Calculated properties

With PBEsol on rescaled r2SCAN geometries, we obtain for a freestanding 1.12 nm (110) film of Mo (Im-3m, #229) (thickness: 5 atomic layers, top-side adsorbate: ordered H at 7.1 atoms/nm², temperature: 300 K, transport direction: [001]) (remark: not checked against measurements) a Sharvin conductance per width G$_{Sh}$/W at a Fermi-level offset of -0.2 eV of 16.4 G₀/nm, a Sharvin conductance per width G$_{Sh}$/W at a Fermi-level offset of -0.1 eV of 16.4 G₀/nm, a Sharvin conductance per width G$_{Sh}$/W at a Fermi-level offset of +0.1 eV of 18.2 G₀/nm and a Sharvin conductance per width G$_{Sh}$/W at a Fermi-level offset of +0.2 eV of 19.5 G₀/nm.

With PBEsol on rescaled r2SCAN geometries, we obtain for a freestanding 1.88 nm (110) film of CoSi$_2$ (Fm-3m, #225) (10 ML, T = 300 K, I ∥ [001]) (remark: not checked against measurements) a Sharvin conductance per width G$_{Sh}$/W at a Fermi-level offset of -0.2 eV of 12.6 G₀/nm, a Sharvin conductance per width G$_{Sh}$/W at a Fermi-level offset of -0.1 eV of 11.7 G₀/nm, a Sharvin conductance per width G$_{Sh}$/W at a Fermi-level offset of +0.1 eV of 12.1 G₀/nm and a Sharvin conductance per width G$_{Sh}$/W at a Fermi-level offset of +0.2 eV of 13.1 G₀/nm.

Calculations on a freestanding 4 nm (111) film of Ir (Fm-3m, #225) (18 ML, T = 300 K, I ∥ [10-1]) with PBEsol + non-self-consistent spin-orbit coupling on rescaled r2SCAN geometries (remark: not checked against measurements; a lower magnetic state may have been missed) yield a Sharvin conductance per unit width of 86.8 G₀/nm, an area-normalized ballistic conductance of 1.69 ×10¹⁵ S/m², a ballistic conductance per area normalized to the bulk value of 0.869 and a relative conductivity σ/σ$_{bulk}$ (constant-τ approximation, same τ for both) of 0.724.

Calculations on a freestanding 1.9 nm (110) film of RuAl (Pm-3m, #221) (9 ML, T = 300 K, I ∥ [1-10]) with PBEsol + non-self-consistent spin-orbit coupling on rescaled r2SCAN geometries (remark: not checked against measurements; functionals differ widely on its moments) yield a Sharvin conductance per width G$_{Sh}$/W at a Fermi-level offset of -0.2 eV of 22.5 G₀/nm, a Sharvin conductance per width G$_{Sh}$/W at a Fermi-level offset of -0.1 eV of 21.5 G₀/nm, a Sharvin conductance per width G$_{Sh}$/W at a Fermi-level offset of +0.1 eV of 19.2 G₀/nm and a Sharvin conductance per width G$_{Sh}$/W at a Fermi-level offset of +0.2 eV of 16.7 G₀/nm.

Calculations on a free-standing 0.62 nm thick (111) film of Cu (Fm-3m) (3 atomic layers, with 9 N atoms/nm² adsorbed in an ordered layer on the top face, 300 K, current along [10-1]) with r²SCAN (remark: not checked against measurements; the adsorbed layer is unstable against desorbing as molecules) yield a Sharvin conductance per unit width of 5.49 G₀/nm, an area-normalized ballistic conductance of 0.687 ×10¹⁵ S/m², a ballistic conductance per area normalized to the bulk value of 0.585, a relative conductivity σ/σ$_{bulk}$ (constant-τ approximation, same τ for both) of 0.318 and a ballistic conductance relative to the clean film along the same crystal direction of 0.528.

Calculations on a freestanding 2.28 nm (100) film of Rh (Fm-3m, #225) (12 ML, T = 300 K, I ∥ [011]) with PBEsol + non-self-consistent spin-orbit coupling on rescaled r2SCAN geometries (remark: not checked against measurements) yield a Sharvin conductance per unit width of 50.1 G₀/nm, an area-normalized ballistic conductance of 1.71 ×10¹⁵ S/m², a ballistic conductance per area normalized to the bulk value of 0.750 and a relative conductivity σ/σ$_{bulk}$ (constant-τ approximation, same τ for both) of 0.570.

Calculations on a free-standing 0.48 nm thick (0001) film of MoP (P-6m2) (3 atomic layers, both faces P-terminated, 300 K, current along [11-20]) with PBEsol + non-self-consistent spin-orbit coupling on rescaled r2SCAN geometries (remark: not checked against measurements; a lower magnetic state may have been missed) yield a Sharvin conductance per width G$_{Sh}$/W at a Fermi-level offset of -0.2 eV of 7.88 G₀/nm, a Sharvin conductance per width G$_{Sh}$/W at a Fermi-level offset of -0.1 eV of 7.31 G₀/nm, a Sharvin conductance per width G$_{Sh}$/W at a Fermi-level offset of +0.1 eV of 7.89 G₀/nm and a Sharvin conductance per width G$_{Sh}$/W at a Fermi-level offset of +0.2 eV of 7.31 G₀/nm.

With r²SCAN, we obtain for a freestanding 0.64 nm (0001) film of Ru (P6$_3$/mmc, #194) (3 ML, T = 300 K, I ∥ [11-20]) (remark: not checked against measurements) a Sharvin conductance per width G$_{Sh}$/W at a Fermi-level offset of -0.2 eV of 11.4 G₀/nm, a Sharvin conductance per width G$_{Sh}$/W at a Fermi-level offset of -0.1 eV of 12.4 G₀/nm, a Sharvin conductance per width G$_{Sh}$/W at a Fermi-level offset of +0.1 eV of 13.6 G₀/nm and a Sharvin conductance per width G$_{Sh}$/W at a Fermi-level offset of +0.2 eV of 14.1 G₀/nm.